Calculated properties

amorphous Ga-Zn oxide (Ga:Zn = 5:1), Ga atom (neighbours O at 1.92, 1.93, 2.01 and 2.09 Å; H at 1.55 Å; nearest metal Ga at 2.87 Å; 1.55 Å from the defect) at interstitial H (charge -1; as H on metal; nearest metals Ga at 1.6 Å, Ga at 2.3 Å, Ga at 2.6 Å, Ga at 3.0 Å and Ga at 3.2 Å) / HSE06 on r2SCAN geometries (remark: such values missed their lab check; a learned potential made the glass; usually not the lowest form at this charge) / NQCC C_Q for Ga-71 -30.4 MHz / η (EFG) 0.54